Computed values

LaPd$_{2}$Cu in Pnma, #62 | DFT (r2SCAN) | volume 19 Å³ per atom
CaZnGa2Al in I-4m2 | DFT (r2SCAN) | states at the Fermi level 0.18 per eV per atom
BaSrNiGa in R3m, #160 | r2SCAN+rVV10 | electrons per atom (filled shells, Ga 4p) 2.9 | band centre from the Fermi level (filled shells, Ga 4p) -1.93 eV
FeNi$_{4}$Al$_{5}$ in P4/mmm, #123 | DFT (r2SCAN) | mean Bader basin volume (Fe) 17.4 Å³ | mean Bader basin volume (Ni) 17.8 Å³ | mean Bader basin volume (Al) 6.1 Å³
HgC$_{3}$NH$_{4}$Cl$_{2}$ in P$\bar{1}$, #2 | r2SCAN+rVV10 shifted to the HSE06 gap | onset of direct absorption at 1 per μm 4.11 eV | calculated onset above band gap 0.16 eV | onset of direct absorption at 10 per μm 4.71 eV | direct absorption at 589 nm 0.00 per μm | efficiency of an ideal solar cell 0.5 μm thick by direct absorption 0.0 %
Zr$_{2}$Nb$_{3}$Ru in P6$_{3}$/mmc, #194 | DFT (r2SCAN) | bulk modulus 164 GPa
Sr$_{4}$Ce$_{3}$NpN$_{8}$ in R$\bar{3}$m, #166 | r2SCAN shifted to the HSE06 gap | refractive index at 589 nm (across c) 2.87 | refractive index at 589 nm (along c) 2.65
ZnTiMo(PO$_{4}$)$_{3}$ in R3c, #161 | r2SCAN+U | quadrupole coupling size (Ti) 1.10 MHz | highest NQR line (Ti) 0.236 MHz | field gradient Vzz (Mo) 2.32 ×10²¹ V/m² | field gradient's asymmetry (Mo) 0.00 | quadrupole coupling size (Mo) 1.24 MHz | highest NQR line (Mo) 0.371 MHz